First-principles data

otherwise clean Si(001)-2×1 at ε∥ = −1.5%, reaction SiH2Cl* → SiH2* + Cl* (decomposition of an adsorbed fragment; the group's Cl moves to a surface Si atom that is three or more bonds from its site, and its Si atom bonds to a surface Si atom that is two bonds from its site) at the two atoms of one dimer (Si-SiH2Cl and Si-Cl), 2.29 nm² cell
functional: transition-state theory on RPBE//r2SCAN+rVV10
remark: r2SCAN+rVV10 missed its lab check on barriers; a state with two lone dangling bonds may have a lower, spin-polarized form
log10 of the rate constant of crossing the barrier in s⁻¹ (400 °C): 6.1
log10 of the rate constant of crossing the barrier in s⁻¹ (600 °C): 7.4
log10 of the rate constant of crossing the barrier in s⁻¹ (800 °C): 8.2
log10 of the rate constant of crossing the barrier in s⁻¹ (1000 °C): 8.7

α-cristobalite SiO₂(101) with single silanols (one OH per surface Si) at 4.9 per nm², reaction O-Si(nPr)(OMe)2* + H2O → O-Si(nPr)(OH)(OMe)* + MeOH (co-reactant's ligand exchange; following O-H* + Si(nPr)(OMe)3 → O-Si(nPr)(OMe)2* + MeOH; the grafted Si is bonded to one O of the surface), 1.63 nm² cell
functional: transition-state theory on ωB97M-V//r2SCAN+rVV10
remark: r2SCAN+rVV10 missed its lab check on barriers; a higher saddle may lie on the way
log10 of the rate constant of crossing the barrier in s⁻¹ (from the adsorbed state, 300 °C): -0.4
log10 of the rate constant of crossing the barrier in s⁻¹ (from the adsorbed state, 400 °C): 1.3

H-terminated Si(110) except at the reaction site, reaction CH3* + H* → CH4(g) (recombinative desorption) at two bonded surface atoms (Ge-CH3 and Ge-H), 1.25 nm² cell
functional: transition-state theory on rev-vdW-DF2//r2SCAN+rVV10
remark: r2SCAN+rVV10 missed its lab check on barriers
log10 of the rate constant of crossing the barrier in s⁻¹ (from the start of the path, 400 °C): -3.7
log10 of the rate constant of crossing the barrier in s⁻¹ (from the start of the path, 600 °C): 0.3
log10 of the rate constant of crossing the barrier in s⁻¹ (from the start of the path, 800 °C): 2.9
log10 of the rate constant of crossing the barrier in s⁻¹ (from the start of the path, 1000 °C): 4.6